compound  symmetry  system  method  remark  result
Pca2₁ ZrO2 with 6.25% La on cation sites, compensated by vacancies on 1.56% of O sites  -  (001) epitaxial film, biaxial strain of +2%, alloy modelled by one Zr30La2O63 SQS, spatially uniform switching via a tetragonal structure  LDA  not checked against measurements  switching barrier Eb 42.4 meV per formula unit; reaction energy of polarization switching, E_final − E_initial, without dopant rearrangement 31.7 meV per formula unit; Ps along c (ΔP/2) 42.5 μC/cm²
ordered Hf0.5Zr0.5O2  Pc  H interstitial adjacent to a Mg atom occupying a Hf lattice site, polar orthorhombic phase, Hf and Zr in alternate (001) planes, charge 0, spin 1/2, about C1 symmetry, nucleus: Hf with 7 O at 2.02 to 2.27 Å, 2.27 Å from the atom with the most spin  HSE  this charge is never the stable one; the isotropic part lacks core polarization  principal component of A(¹⁷⁷Hf) with the smallest absolute value -13.9 MHz; intermediate-magnitude principal value of the ¹⁷⁷Hf hyperfine tensor -14.8 MHz; ¹⁷⁷Hf A-tensor eigenvalue of largest magnitude -16.2 MHz
Fe at the coincidence interface of Cu(111) with Ti-terminated TiN(111)  -  one solute atom per 0.66 nm², matched at 4:3 surface cells, rotated by 30°, TiN strained by -2.4% and -2.4%  RPBE  the same calculation in r2SCAN missed its lab check; an idealized interface, with no sites tried inside the TiN; the conductor would break within itself first  Rice-Wang change in work of separation per solute atom, solute on the Cu fracture surface (negative if embrittling) 0.36 eV
cubic SrTiO3 (Pm-3m) doped with Ta on 6.25% of the Ti sites (1.0×10²¹ cm⁻³)  -  periodic dopants in the neutral charge state, lattice vectors of the r2SCAN-relaxed undoped host, spin-orbit effects omitted  TASK on r2SCAN geometries  the same calculation in HSE06 missed its lab check; forms that distort the whole host were lower  rigid-band electron optical effective mass of the undoped host at equal carrier density 0.761 m₀; bare plasma energy for the same number of electrons in the rigid bands of the undoped host 1.38 eV
In-Zn-O in the amorphous phase (In:Zn at. ratio 1:3)  -  O atom (bonded to 1 In and 3 Zn; 3.96 Å from the defect) at interstitial H (charge -1; as a hydroxyl; nearest metals Zn at 2.3 Å, Zn at 2.4 Å, Zn at 2.5 Å, Zn at 2.5 Å and Zn at 2.5 Å)  r²SCAN  such values missed their lab check; a learned potential made the glass; it may ionize in a larger cell; metals trap two of the electrons, and in HSE06 such forms are almost never as stable as charge +1  electric quadrupole coupling constant C_Q of the O-17 nucleus -2.51 MHz; η (EFG) 0.36
HCO adsorbed on Ir(211) precovered with 1.6 (MeCp) per nm²  -  1.82 nm² cell  optB88-vdW//rev-vdW-DF2  the same calculation in rev-vdW-DF2 missed its lab check on clean surfaces; the clean surface's cell may differ in width  ΔΔE_ads vs. clean surface (positive = weaker binding) -0.02 eV
silicon (111) surface, initially bare with a (2×2) adatom and rest-atom structure, with 3.9 × 10¹⁴ F atoms/cm² adsorbed  -  cell area 1.53 nm²  r2SCAN+rVV10  this method missed its lab check on level shifts  valence band edge of the top half of the slab, referenced to the vacuum level -5.83 eV; lowest empty level of the top half of the slab, measured from vacuum -4.88 eV
surface-bound SiH2F on (210)-oriented HfSi (silicon termination, axial lengths b < c < a)  -  -  rev-vdW-DF2  -  net Bader charge of the adsorbate -0.58 e; work-function difference between the surface with and without the adsorbate, one adsorbate per 1.07 nm² 0.22 eV; maximum harmonic vibrational wavenumber of the adsorbate 1655 cm^-1